Calculated properties

Nb2CS MAX phase by r2SCAN → zz component of the S electric-field-gradient tensor in its principal axis system 3.37 ×10²¹ V/m², S-site field-gradient asymmetry parameter 0.00, magnitude of CQ(S) 5.66 MHz, highest NQR transition frequency for S 2.83 MHz